Relaxed structures from a DFT study of interstitial C near the interface of nitrided SiO2 on the polar faces of 4H-SiC

They can include metastable forms and reference structures, such as a clean host or a free molecule. Learned potentials proposed many of the starting structures, and made any amorphous part.

A periodic cell (C84H3N13O62Si122, charge +1, net moment 1 μB), relaxed in HSE06:
284
Lattice="11.0972 0 0 -0.4268 11.089 0 -0.4669 -0.38 26.8402" pbc="T T T"
C 7.984 0.693 0.566
C 2.017 2.051 0.74
C 3.282 7.288 0.711
C 0.199 7.94 0.692
C 10.118 2.933 0.819
C 6.334 6.522 0.776
N 4.999 1.376 0.943
C 1.207 5.055 0.884
N 8.367 8.783 0.909
N 5.399 9.565 0.89
N 10.538 10.966 0.918
N 7.088 3.607 0.987
N 4.186 4.282 0.994
N 9.242 5.822 1.026
N 2.442 10.247 0.962
Si 9.726 1.128 1.335
Si 5.02 7.855 1.312
Si 10.039 9.283 1.315
Si 7.097 10.001 1.282
Si 1.569 0.316 1.389
Si 6.674 1.902 1.372
Si 3.753 2.586 1.388
Si 0.755 3.329 1.448
Si 2.938 5.514 1.447
Si 8.043 7.076 1.43
Si 1.985 8.547 1.35
Si 4.132 10.756 1.387
Si 8.767 4.136 1.454
Si 5.836 4.777 1.455
Si -0.168 6.247 1.487
C 9.677 1.133 3.23
C 4.986 7.775 3.217
C 1.985 8.497 3.242
C 10.12 9.238 3.222
C 7.123 10.03 3.201
C 1.571 0.378 3.269
C 6.705 1.857 3.256
C 3.706 2.591 3.275
C 0.739 3.334 3.308
C 8.825 4.088 3.314
C 5.85 4.83 3.315
C 2.876 5.565 3.309
C -0.126 6.289 3.333
C 7.974 7.058 3.297
C 4.135 10.734 3.266
Si 6.27 0.141 3.891
Si 3.281 0.87 3.905
Si 0.294 1.605 3.899
Si 8.401 2.353 3.902
Si 5.421 3.091 3.909
Si 2.447 3.83 3.925
Si 10.541 4.562 3.934
Si 7.551 5.33 3.934
Si 4.577 6.065 3.918
Si 1.584 6.788 3.92
Si 9.684 7.54 3.919
Si 6.693 8.299 3.874
Si 3.702 9.007 3.877
Si 0.715 9.738 3.887
Si 8.832 10.486 3.858
C 6.27 0.141 5.787
C 3.284 0.877 5.794
C 0.295 1.611 5.785
C 8.407 2.354 5.79
C 5.427 3.097 5.793
C 2.442 3.838 5.803
C 10.544 4.573 5.809
C 7.552 5.329 5.809
C 4.575 6.067 5.8
C 1.582 6.795 5.805
C 9.683 7.542 5.8
C 6.689 8.287 5.777
C 3.704 9.008 5.779
C 0.721 9.739 5.779
C 8.831 10.483 5.76
Si 1.576 0.374 6.4
Si 9.684 1.113 6.395
Si 6.702 1.864 6.416
Si 3.723 2.604 6.411
Si 0.731 3.339 6.41
Si 8.828 4.088 6.407
Si 5.847 4.828 6.421
Si 2.871 5.568 6.416
Si -0.133 6.309 6.412
Si 7.974 7.055 6.419
Si 4.988 7.789 6.418
Si 2.002 8.517 6.424
Si 10.112 9.262 6.413
Si 7.124 10.003 6.407
Si 4.135 10.733 6.413
C 1.58 0.372 8.278
C 9.686 1.111 8.272
C 6.702 1.869 8.304
C 3.729 2.611 8.288
C 0.732 3.345 8.29
C 8.823 4.097 8.277
C 5.843 4.829 8.308
C 2.873 5.571 8.292
C -0.138 6.317 8.286
C 7.977 7.053 8.309
C 4.987 7.787 8.308
C 2.001 8.519 8.32
C 10.115 9.268 8.305
C 7.123 10.002 8.299
C 4.134 10.735 8.308
Si -0.121 -0.097 8.93
Si 7.983 0.637 8.926
Si 4.993 1.374 8.931
Si 2.031 2.086 8.879
Si 10.088 2.845 8.859
Si 7.128 3.601 8.926
Si 4.139 4.336 8.939
Si 1.159 5.105 8.883
Si 9.264 5.813 8.926
Si 6.268 6.556 8.934
Si 3.283 7.288 8.949
Si 0.287 8.03 8.947
Si 8.408 8.781 8.933
Si 5.416 9.505 8.938
Si 2.425 10.244 8.949
C 2.042 2.078 10.74
C 10.082 2.846 10.707
C 1.161 5.121 10.743
C -0.112 -0.086 10.835
C 7.987 0.644 10.822
C 4.989 1.378 10.825
C 7.136 3.608 10.818
C 4.142 4.341 10.846
C 9.268 5.813 10.828
C 6.272 6.56 10.828
C 8.411 8.791 10.826
C 5.411 9.499 10.837
C 3.275 7.283 10.855
C 0.275 8.029 10.856
C 2.419 10.24 10.861
Si 0.729 3.346 11.13
Si 9.706 1.155 11.425
Si 6.699 1.884 11.421
Si 3.7 2.613 11.444
Si 8.863 4.075 11.423
Si 7.987 7.06 11.423
Si 7.117 10.012 11.441
Si 4.136 10.74 11.449
Si 1.586 0.407 11.492
Si 5.864 4.836 11.453
Si 2.839 5.554 11.475
Si -0.125 6.289 11.48
Si 4.983 7.769 11.473
Si 1.98 8.507 11.477
Si 10.113 9.293 11.466
C 0.732 3.343 12.855
C 9.725 1.185 13.327
C 6.685 1.898 13.293
C 8.902 4.064 13.343
C 7.996 7.074 13.29
C 7.109 10.024 13.331
C 4.133 10.729 13.345
C 3.685 2.629 13.355
C 5.905 4.85 13.364
C 2.822 5.519 13.416
C -0.132 6.267 13.438
C 4.966 7.746 13.391
C 1.961 8.5 13.366
C 10.106 9.327 13.379
C 1.588 0.433 13.485
Si 6.255 0.175 13.921
Si 0.356 1.856 13.879
Si 8.407 2.374 13.909
Si 5.423 3.146 13.941
Si 2.208 3.753 13.867
Si -0.375 4.397 13.881
Si 7.663 5.345 13.9
Si 9.672 7.597 13.946
Si 3.678 8.999 13.916
Si 8.801 10.57 13.934
Si 3.33 0.907 13.985
Si 4.555 5.993 14.001
Si 6.696 8.279 13.953
Si 1.563 6.75 14.073
Si 0.71 9.76 14.054
C 0.732 3.315 15.168
H 6.702 8.272 15.434
O 7.945 5.459 15.52
O 3.478 8.962 15.541
O 3.643 1.008 15.619
O 8.387 2.211 15.553
O 8.548 10.756 15.575
N 6.304 0.431 15.673
N 5.394 3.134 15.712
O 4.59 5.746 15.65
N 9.495 7.788 15.665
N 0.721 9.448 15.805
N 1.63 6.821 15.861
Si 7.926 0.777 16.173
Si 5.076 1.497 16.23
H 0.71 3.293 16.256
Si 2.119 8.468 16.271
Si 8.987 6.321 16.407
Si 5.007 4.539 16.639
O 10.362 5.459 16.69
Si -0.629 8.792 16.685
Si 0.603 6.284 17.166
O 3.772 3.972 17.625
O 6.046 5.137 17.745
O 8.207 6.726 17.735
O 0.013 7.704 17.72
O 7.886 0.903 17.759
O 2.555 8.509 17.807
O 9.771 9.722 17.823
O 4.879 1.583 17.874
Si 3.883 2.658 18.527
Si 6.868 6.312 18.509
O 1.154 5.683 18.6
O 5.976 7.651 18.682
O 0.35 0.662 18.813
O 2.555 2.038 19.131
Si 10.037 10.506 19.199
Si 7.633 0.398 19.257
O 6.073 10.323 19.31
Si 2.482 8.874 19.355
O 2.14 10.459 19.456
Si 1.735 0.734 19.64
Si 5.558 8.821 19.718
O 9.049 -0.137 19.775
O 7.441 5.746 19.908
Si 0.682 6.401 20.017
O 3.971 8.764 19.955
O 7.354 1.737 20.145
O 10.141 6.222 20.12
O 1.438 7.859 20.08
C 4.579 3.404 20.276
O 4.446 4.559 20.402
O -0.365 9.834 20.54
Si 8.818 5.487 20.726
O 8.972 3.852 20.801
O 6.231 8.432 21.124
O 1.379 0.878 21.218
Si 8.015 2.66 21.322
O 1.193 5.687 21.386
Si 0.206 10.647 21.847
Si 5.281 2.604 22.033
O 6.684 3.359 22.003
O 7.602 10.398 22.146
O 5.494 1.036 22.2
O 8.549 6.035 22.209
O 8.742 1.776 22.453
Si 6.628 9.166 22.486
O 10.528 -0.058 22.82
O 1.287 9.895 22.786
O 4.087 3.077 22.938
Si 8.983 0.269 23.015
Si 1.302 5.782 22.994
O 5.338 9.758 23.255
O 7.379 8.116 23.401
O 1.893 4.362 23.473
Si 7.736 6.558 23.483
O 2.338 6.921 23.466
Si 5.299 0.162 23.585
O 6.377 5.696 23.688
O -0.082 6.073 23.757
O 3.735 0.196 23.855
Si 3.18 3.692 24.14
Si 2.033 10.352 24.16
O 8.598 -0.022 24.569
O 4.581 7.341 24.687
O 6.143 0.828 24.802
O 4.181 4.727 24.849
O 8.646 6.501 24.789
Si 2.984 7.528 24.809
Si 5.295 5.899 24.864
O 2.557 9.06 24.939
O 1.517 0.15 25.108
O 2.616 2.565 25.128
Si 10.13 6.026 25.116
O -0.066 2.144 25.229
O 8.274 2.332 25.349
Si 7.609 0.836 25.545
O 9.972 4.449 25.482
Si 1.404 1.646 25.718
Si 9.725 2.894 25.848
O 2.539 6.718 26.143
O -0.306 7.129 26.137
O 6.125 5.913 26.231
H 0.779 4.68 26.636

A periodic cell (C84H3N13O62Si122), relaxed in HSE06:
284
Lattice="11.0972 0 0 -0.4268 11.089 0 -0.4669 -0.38 26.8402" pbc="T T T"
C 7.994 0.691 0.569
C 2.023 2.046 0.748
C 3.288 7.287 0.712
C 0.205 7.935 0.694
C 10.126 2.93 0.827
C 6.343 6.519 0.778
C 1.215 5.05 0.89
N 8.374 8.78 0.916
N 5.406 9.563 0.897
N 10.544 10.962 0.925
N 5.006 1.373 0.951
N 7.095 3.604 0.994
N 4.193 4.277 1.005
N 9.247 5.818 1.037
N 2.449 10.244 0.969
Si 9.731 1.125 1.336
Si 5.027 7.852 1.31
Si 10.047 9.279 1.317
Si 7.104 10.001 1.282
Si 1.575 0.314 1.391
Si 6.683 1.897 1.37
Si 3.758 2.582 1.389
Si 2.946 5.511 1.448
Si 8.049 7.073 1.435
Si 1.991 8.544 1.353
Si 4.139 10.754 1.388
Si 0.762 3.324 1.451
Si 8.774 4.131 1.456
Si 5.842 4.774 1.456
Si -0.162 6.243 1.488
C 9.684 1.129 3.234
C 4.992 7.771 3.219
C 1.99 8.494 3.247
C 10.126 9.234 3.227
C 7.129 10.026 3.205
C 1.577 0.373 3.273
C 6.711 1.853 3.259
C 3.712 2.587 3.279
C 0.745 3.33 3.313
C 8.831 4.084 3.319
C 5.857 4.827 3.319
C 2.882 5.562 3.312
C -0.12 6.285 3.336
C 7.98 7.055 3.303
C 4.141 10.73 3.27
Si 6.276 0.138 3.893
Si 3.286 0.866 3.908
Si 0.3 1.601 3.902
Si 8.407 2.349 3.904
Si 5.427 3.087 3.911
Si 2.454 3.827 3.927
Si 10.547 4.558 3.937
Si 7.557 5.326 3.937
Si 4.583 6.061 3.919
Si 1.59 6.784 3.922
Si 9.69 7.536 3.921
Si 6.698 8.296 3.877
Si 3.708 9.003 3.879
Si 0.721 9.734 3.89
Si 8.838 10.482 3.861
C 6.275 0.138 5.79
C 3.289 0.873 5.797
C 0.3 1.607 5.789
C 8.412 2.35 5.793
C 5.433 3.093 5.796
C 2.447 3.834 5.806
C 10.549 4.569 5.812
C 7.557 5.325 5.813
C 4.58 6.064 5.802
C 1.587 6.791 5.808
C 9.688 7.538 5.803
C 6.694 8.283 5.78
C 3.709 9.004 5.782
C 0.726 9.735 5.783
C 8.836 10.478 5.763
Si 1.581 0.369 6.404
Si 9.689 1.109 6.398
Si 6.706 1.859 6.42
Si 3.728 2.6 6.414
Si 0.736 3.335 6.413
Si 8.833 4.084 6.41
Si 5.852 4.824 6.424
Si 2.876 5.564 6.418
Si -0.128 6.305 6.415
Si 7.978 7.051 6.422
Si 4.993 7.785 6.421
Si 2.007 8.513 6.428
Si 10.117 9.258 6.417
Si 7.128 9.999 6.41
Si 4.14 10.729 6.417
C 1.583 0.367 8.281
C 9.69 1.106 8.274
C 6.706 1.865 8.306
C 3.733 2.607 8.29
C 0.736 3.34 8.292
C 8.827 4.093 8.279
C 5.847 4.825 8.309
C 2.877 5.566 8.294
C -0.134 6.313 8.289
C 7.981 7.049 8.312
C 4.991 7.782 8.31
C 2.004 8.515 8.323
C 10.119 9.264 8.308
C 7.127 9.998 8.301
C 4.138 10.73 8.31
Si -0.117 -0.101 8.935
Si 7.987 0.633 8.931
Si 4.997 1.37 8.935
Si 2.035 2.082 8.883
Si 10.092 2.841 8.863
Si 7.131 3.596 8.93
Si 4.143 4.331 8.943
Si 1.163 5.101 8.886
Si 9.267 5.809 8.93
Si 6.272 6.552 8.938
Si 8.412 8.777 8.938
Si 5.42 9.501 8.942
Si 3.287 7.284 8.953
Si 0.291 8.026 8.951
Si 2.429 10.239 8.954
C 2.045 2.073 10.741
C 10.084 2.841 10.709
C 1.163 5.116 10.744
C -0.109 -0.09 10.838
C 7.989 0.64 10.825
C 4.992 1.373 10.827
C 7.139 3.604 10.819
C 4.145 4.337 10.846
C 9.271 5.808 10.829
C 6.275 6.555 10.829
C 8.413 8.788 10.829
C 5.413 9.495 10.839
C 3.278 7.278 10.856
C 0.277 8.025 10.858
C 2.422 10.236 10.863
Si 0.731 3.341 11.134
Si 9.709 1.151 11.432
Si 6.701 1.88 11.428
Si 3.703 2.609 11.45
Si 8.866 4.07 11.429
Si 7.989 7.056 11.427
Si 7.119 10.009 11.448
Si 1.589 0.402 11.499
Si 5.866 4.831 11.459
Si 2.842 5.548 11.48
Si -0.122 6.284 11.485
Si 4.985 7.764 11.478
Si 1.983 8.502 11.481
Si 10.116 9.288 11.473
Si 4.139 10.735 11.456
C 0.733 3.338 12.857
C 9.727 1.181 13.329
C 6.686 1.894 13.294
C 8.903 4.058 13.344
C 7.997 7.07 13.29
C 7.108 10.022 13.334
C 4.135 10.724 13.346
C 3.687 2.624 13.353
C 5.907 4.846 13.362
C 2.823 5.514 13.414
C -0.13 6.261 13.437
C 4.967 7.741 13.392
C 1.964 8.494 13.365
C 10.108 9.322 13.382
C 1.591 0.427 13.486
Si 6.254 0.175 13.936
Si 0.358 1.851 13.883
Si 8.407 2.368 13.916
Si 2.211 3.746 13.87
Si -0.373 4.391 13.886
Si 7.663 5.34 13.905
Si 3.679 8.994 13.918
Si 8.799 10.566 13.941
Si 3.335 0.904 13.993
Si 5.425 3.143 13.955
Si 4.557 5.985 14.011
Si 9.674 7.592 13.952
Si 6.697 8.275 13.956
Si 1.565 6.742 14.076
Si 0.714 9.753 14.061
C 0.736 3.31 15.169
H 6.703 8.268 15.436
O 7.954 5.456 15.517
O 3.478 8.95 15.54
O 3.644 1.002 15.615
O 8.391 2.204 15.556
O 4.583 5.739 15.648
O 8.542 10.754 15.576
N 6.298 0.438 15.679
N 5.394 3.136 15.707
N 9.496 7.783 15.665
N 0.728 9.435 15.805
N 1.629 6.806 15.855
Si 7.918 0.774 16.187
Si 5.063 1.509 16.262
H 0.722 3.285 16.257
Si 2.124 8.449 16.278
Si 8.982 6.32 16.418
Si 4.988 4.531 16.661
O 10.359 5.454 16.685
Si -0.625 8.782 16.689
Si 0.607 6.267 17.17
O 3.773 3.965 17.617
O 6.065 5.148 17.716
O 8.197 6.737 17.734
O 0.025 7.692 17.713
O 7.899 0.892 17.769
O 2.574 8.462 17.806
O 9.771 9.703 17.822
O 4.892 1.602 17.88
Si 6.859 6.308 18.52
Si 3.932 2.7 18.629
O 1.152 5.664 18.596
O 5.974 7.652 18.701
O 0.308 0.653 18.812
O 2.528 2.003 19.009
Si 10.025 10.484 19.207
Si 7.627 0.392 19.271
O 6.055 10.327 19.309
Si 2.477 8.86 19.351
O 2.094 10.432 19.405
Si 1.73 0.741 19.583
Si 5.55 8.826 19.731
O 9.023 -0.206 19.775
O 7.457 5.744 19.905
Si 0.692 6.378 20.021
O 3.961 8.778 19.964
O 10.152 6.204 20.119
O 1.439 7.84 20.075
O 7.393 1.729 20.159
C 4.564 3.353 20.3
O 4.443 4.557 20.465
O -0.367 9.818 20.546
Si 8.823 5.475 20.73
O 8.981 3.847 20.824
O 6.227 8.452 21.138
O 1.395 0.873 21.175
Si 8.008 2.662 21.357
O 1.198 5.673 21.392
Si 0.232 10.653 21.827
Si 5.25 2.617 21.925
O 6.703 3.328 22.056
O 5.509 1.03 22.182
O 8.562 6.053 22.207
O 7.63 10.392 22.17
O 8.787 1.773 22.46
Si 6.631 9.178 22.502
O 10.564 -0.062 22.822
O 1.321 9.915 22.773
Si 9.017 0.272 23.019
O 4.176 3.015 23.04
Si 1.343 5.753 22.993
O 5.353 9.775 23.28
O 7.376 8.118 23.414
O 1.943 4.339 23.462
Si 7.743 6.562 23.479
O 2.363 6.907 23.471
Si 5.318 0.199 23.562
O 6.39 5.701 23.705
O -0.04 6.042 23.771
O 3.759 0.203 23.887
Si 3.233 3.675 24.143
Si 2.055 10.361 24.154
O 8.639 -0.009 24.582
O 4.594 7.351 24.725
O 6.161 0.829 24.811
O 8.672 6.504 24.778
Si 2.994 7.529 24.811
O 4.176 4.752 24.889
Si 5.305 5.902 24.871
O 2.548 9.056 24.937
O 1.533 0.154 25.11
Si 10.149 6.021 25.108
O -0.056 2.145 25.241
O 2.624 2.59 25.169
O 8.281 2.341 25.365
Si 7.622 0.839 25.533
O 9.98 4.452 25.505
Si 1.42 1.651 25.716
Si 9.735 2.894 25.851
O -0.299 7.126 26.142
O 6.148 5.914 26.24
O 2.531 6.728 26.151
H 0.788 4.673 26.642

A periodic cell (C84H3N13O62Si122, charge -1, net moment 1 μB), relaxed in HSE06:
284
Lattice="11.0972 0 0 -0.4268 11.089 0 -0.4669 -0.38 26.8402" pbc="T T T"
C 7.997 0.684 0.597
C 2.022 2.044 0.747
C 3.285 7.29 0.707
C 0.202 7.93 0.691
C 10.124 2.924 0.831
C 6.342 6.517 0.778
C 1.212 5.046 0.886
N 8.373 8.777 0.922
N 5.407 9.561 0.902
N 10.543 10.958 0.93
N 5.005 1.369 0.964
N 7.094 3.598 1
N 4.193 4.274 1.009
N 9.244 5.814 1.043
N 2.45 10.24 0.97
Si 9.73 1.122 1.343
Si 5.026 7.85 1.304
Si 10.046 9.275 1.315
Si 7.105 9.999 1.289
Si 1.576 0.313 1.385
Si 6.682 1.891 1.378
Si 3.755 2.579 1.387
Si 0.762 3.319 1.446
Si 2.946 5.51 1.439
Si 8.047 7.069 1.435
Si 1.99 8.541 1.351
Si 4.139 10.751 1.387
Si 8.774 4.125 1.456
Si 5.841 4.771 1.454
Si -0.163 6.238 1.484
C 9.687 1.125 3.241
C 4.992 7.768 3.217
C 1.99 8.491 3.247
C 10.127 9.23 3.227
C 7.129 10.021 3.211
C 1.578 0.37 3.272
C 6.711 1.85 3.266
C 3.712 2.585 3.28
C 0.746 3.327 3.312
C 8.831 4.08 3.321
C 5.857 4.824 3.319
C 2.882 5.56 3.308
C -0.119 6.281 3.334
C 7.98 7.052 3.305
C 4.142 10.726 3.272
Si 6.276 0.134 3.895
Si 3.287 0.864 3.907
Si 0.302 1.598 3.902
Si 8.409 2.346 3.906
Si 5.427 3.085 3.911
Si 2.454 3.825 3.924
Si 10.548 4.555 3.935
Si 7.557 5.323 3.937
Si 4.583 6.058 3.917
Si 1.591 6.781 3.919
Si 9.692 7.532 3.92
Si 6.698 8.291 3.877
Si 3.708 8.999 3.877
Si 0.722 9.732 3.888
Si 8.84 10.478 3.862
C 6.277 0.134 5.791
C 3.292 0.87 5.796
C 0.304 1.604 5.788
C 8.415 2.347 5.794
C 5.434 3.091 5.796
C 2.449 3.832 5.804
C 10.551 4.566 5.811
C 7.559 5.321 5.813
C 4.582 6.06 5.8
C 1.589 6.787 5.806
C 9.691 7.534 5.803
C 6.696 8.278 5.781
C 3.712 9 5.781
C 0.729 9.732 5.782
C 8.839 10.475 5.764
Si 1.584 0.367 6.402
Si 9.693 1.106 6.397
Si 6.709 1.857 6.42
Si 3.73 2.598 6.413
Si 0.739 3.333 6.412
Si 8.836 4.081 6.41
Si 5.853 4.821 6.425
Si 2.878 5.561 6.418
Si -0.126 6.301 6.415
Si 7.981 7.047 6.423
Si 4.995 7.781 6.421
Si 2.009 8.51 6.426
Si 10.12 9.254 6.417
Si 7.131 9.995 6.41
Si 4.143 10.726 6.416
C 1.588 0.364 8.277
C 9.694 1.104 8.271
C 6.71 1.863 8.303
C 3.736 2.605 8.287
C 0.74 3.338 8.29
C 8.832 4.09 8.278
C 5.851 4.823 8.308
C 2.881 5.564 8.293
C -0.129 6.309 8.287
C 7.985 7.045 8.311
C 4.995 7.778 8.307
C 2.009 8.511 8.32
C 10.123 9.26 8.305
C 7.13 9.994 8.298
C 4.142 10.727 8.307
Si -0.113 -0.105 8.932
Si 7.991 0.63 8.928
Si 5.001 1.367 8.933
Si 2.038 2.079 8.882
Si 10.097 2.838 8.862
Si 7.136 3.595 8.931
Si 4.147 4.33 8.945
Si 1.168 5.098 8.889
Si 9.273 5.806 8.933
Si 6.276 6.549 8.941
Si 8.416 8.773 8.935
Si 5.424 9.496 8.941
Si 3.291 7.28 8.956
Si 0.296 8.022 8.951
Si 2.433 10.236 8.951
C 2.049 2.071 10.736
C 10.09 2.839 10.706
C 1.171 5.114 10.746
C -0.105 -0.094 10.829
C 7.995 0.637 10.818
C 4.997 1.37 10.82
C 7.145 3.603 10.817
C 4.151 4.336 10.846
C 9.279 5.805 10.831
C 6.28 6.552 10.829
C 8.419 8.783 10.821
C 5.419 9.488 10.833
C 3.284 7.275 10.857
C 0.284 8.02 10.854
C 2.426 10.233 10.854
Si 0.737 3.34 11.136
Si 9.715 1.148 11.428
Si 6.707 1.878 11.425
Si 3.709 2.607 11.447
Si 8.873 4.067 11.434
Si 7.996 7.053 11.428
Si 7.124 10.003 11.441
Si 4.144 10.729 11.448
Si 1.593 0.4 11.495
Si 5.872 4.829 11.465
Si 2.849 5.546 11.491
Si -0.113 6.281 11.493
Si 4.99 7.759 11.487
Si 1.989 8.5 11.483
Si 10.121 9.284 11.466
C 0.739 3.338 12.857
C 9.735 1.177 13.32
C 6.692 1.892 13.283
C 3.693 2.623 13.341
C 8.912 4.053 13.347
C 8.005 7.067 13.287
C 7.115 10.015 13.317
C 4.143 10.717 13.327
C 5.916 4.843 13.365
C 2.831 5.512 13.425
C -0.118 6.26 13.444
C 4.972 7.734 13.402
C 1.971 8.495 13.36
C 10.113 9.319 13.364
C 1.596 0.424 13.468
Si 6.262 0.169 13.92
Si 0.368 1.847 13.881
Si 8.412 2.36 13.915
Si 2.218 3.741 13.873
Si -0.363 4.388 13.896
Si 7.675 5.339 13.909
Si 3.683 8.994 13.925
Si 8.807 10.56 13.926
Si 3.342 0.898 13.973
Si 5.431 3.139 13.957
Si 4.567 5.973 14.037
Si 9.682 7.594 13.953
Si 6.705 8.273 13.955
Si 1.579 6.751 14.095
Si 0.714 9.752 14.053
C 0.747 3.297 15.172
H 6.717 8.273 15.433
O 8.397 2.183 15.549
O 7.978 5.464 15.516
O 3.474 8.966 15.543
N 6.31 0.417 15.648
O 3.658 0.985 15.579
O 8.553 10.736 15.552
N 5.399 3.123 15.698
O 4.6 5.707 15.667
N 9.498 7.796 15.656
N 0.71 9.445 15.782
N 1.655 6.837 15.87
Si 7.925 0.746 16.177
Si 5.072 1.485 16.243
H 0.745 3.254 16.258
Si 2.111 8.502 16.299
Si 9.012 6.329 16.414
Si 5.037 4.506 16.698
O 10.39 5.46 16.651
Si -0.635 8.806 16.698
Si 0.623 6.281 17.173
O 7.899 0.832 17.747
O 3.902 3.977 17.74
O 6.157 5.155 17.684
O 8.256 6.744 17.746
O 0.016 7.695 17.701
O 4.912 1.566 17.832
O 2.495 8.624 17.829
O 9.764 9.715 17.82
O 2.361 1.954 18.548
Si 6.913 6.31 18.52
Si 3.847 2.579 18.606
O 1.159 5.669 18.592
O 6.01 7.633 18.713
O 0.437 0.571 18.845
Si 10.1 10.489 19.224
Si 7.665 0.346 19.265
O 6.098 10.275 19.324
Si 2.442 8.929 19.411
Si 5.543 8.799 19.741
O 2.075 10.449 19.67
O 9.074 -0.19 19.768
Si 1.859 0.901 19.751
O 7.48 5.746 19.912
O 3.958 8.721 19.917
Si 0.702 6.371 20.027
O 7.408 1.698 20.105
O 10.165 6.175 20.134
O 1.451 7.816 20.082
C 4.135 2.403 20.396
O -0.438 9.704 20.573
Si 8.836 5.451 20.744
O 3.191 1.527 20.803
O 8.974 3.828 20.838
O 0.971 0.946 21.197
O 6.126 8.406 21.191
Si 7.944 2.653 21.303
O 1.215 5.649 21.393
O 6.583 3.381 21.812
Si 0.083 10.637 21.817
Si 5.185 2.539 21.866
O 7.521 10.384 22.122
O 8.561 6.038 22.218
O 5.673 1.057 22.361
O 8.67 1.772 22.466
Si 6.562 9.167 22.526
O 1.249 9.962 22.75
O 10.421 -0.196 22.878
Si 8.903 0.253 22.989
Si 1.353 5.727 22.991
O 4.265 3.055 23.091
O 7.362 8.118 23.416
O 5.331 9.761 23.384
O 1.963 4.322 23.466
Si 7.733 6.566 23.475
O 2.368 6.889 23.467
Si 5.306 0.196 23.656
O 6.378 5.703 23.712
O -0.03 6.013 23.779
O 3.727 0.216 23.873
Si 3.26 3.666 24.145
Si 2.013 10.38 24.105
O 8.503 -0.033 24.556
O 8.669 6.507 24.774
O 4.583 7.357 24.75
Si 2.979 7.544 24.799
O 4.153 4.77 24.932
Si 5.292 5.904 24.879
O 2.516 9.065 24.889
O 6.06 0.796 24.985
O 1.52 0.151 25.12
Si 10.141 6.009 25.1
O -0.06 2.15 25.248
O 2.631 2.59 25.181
O 8.264 2.317 25.387
O 9.951 4.443 25.514
Si 7.574 0.826 25.563
Si 1.422 1.651 25.705
Si 9.72 2.881 25.849
O -0.308 7.111 26.145
O 6.155 5.918 26.242
O 2.505 6.759 26.15
H 0.782 4.668 26.637
